Computed values

Formula & Symmetry & Case & Functional & Remark & Energy of formation [eV/atom] \\
\hline
HfSi3C2Ge2 & Cm & - & MACE-MPA-0 (machine-learned potential) & - & 0.04 \\
tetragonal NiCu$_2$ & I4/mmm & - & r2SCAN meta-GGA & doubtful: it includes the strain energy of another functional's geometry & 0.04 \\
cubic Mn$_{20}$Al$_3$B$_6$ & Fm$\bar{3}$m & - & DFT (PBE) & - & -0.25 \\
monoclinic GdGa$_3$O$_6$ & Cm & - & MACE-MPA-0 (machine-learned potential) & - & -2.34 \\
rhombohedral LiTaS$_3$ & R3c & - & DFT (PBEsol) & - & -1.01 \\
Sr2ZrTiO6 & Fm-3m & - & DFT-LDA & doubtful: it includes the strain energy of another functional's geometry & -3.57 \\
rhombohedral Mg$_2$SSe & R$\bar{3}$m & - & DFT (PBE) & - & -1.32 \\
InGaP2 & P3m1 & - & DFT (PBE) & - & -0.29 \\
rhombohedral CdRuP$_2$ & R3m & - & DFT (PBE) & - & 0.05 \\
Ge2SnSiN4 & I-4 & - & r2SCAN meta-GGA & doubtful & 0.25 \\
orthorhombic MgHgHF3 & Cmcm & - & optB88-vdW & - & -2.25 \\
tetragonal Sr$_6$GeN$_2$S & P4/mmm & - & PET-MAD-S 1.6 (machine-learned potential) & - & -1.00 \\
monoclinic Cd$_2$SSe & Cm & Cm order with 50% unlike pairs & revPBE+D3(BJ) & - & -0.59 \\
tetragonal Li$_4$AsH & I4$_1$/a & - & PBE+D3 & - & -0.59 \\
monoclinic In$_3$Ga$_2$ & C2/m & - & DFT (PBE) & - & 0.03 \\
orthorhombic TiWO$_5$ & Pmc2$_1$ & - & r²SCAN+rVV10 & doubtful: it includes the strain energy of another functional's geometry & -2.55 \\